Simulation summary

r2SCAN+rVV10 run on monoclinic GaCdAgSe₃ in No. 8 finished: energy cost of the most favourable interchange of two atoms of different species = 0.15 eV
DFT-r2SCAN run on wurtzite-stannite ZnCu₂SiS₄ finished: energy cost of the most favourable interchange of two atoms of different species = 0.22 eV
r2SCAN+rVV10 run on triclinic PbK₂O₂ in No. 2 finished: energy cost of the most favourable interchange of two atoms of different species = 0.84 eV
DFT-r2SCAN run on monoclinic BiRbO₂ in No. 15 finished: energy cost of the most favourable interchange of two atoms of different species = 1.48 eV
r2SCAN+rVV10 run on orthorhombic GaYS₃ in No. 63, elements: metals finished: energy cost of the most favourable interchange of two atoms of different species = 2.11 eV
DFT-r2SCAN run on tetragonal PtMn in No. 123 finished: energy cost of the most favourable interchange of two atoms of different species = 1.86 eV
r2SCAN+rVV10 run on orthorhombic MnLaSb₃ in No. 57, elements: metals (remark: another defect is cheaper) finished: energy cost of the most favourable interchange of two atoms of different species = 2.87 eV